Computed values

## monoclinic Cd2MnFeF10 (P21/c, monoclinic)
PBE+U results
atomic volume: 14.9 Å³ per atom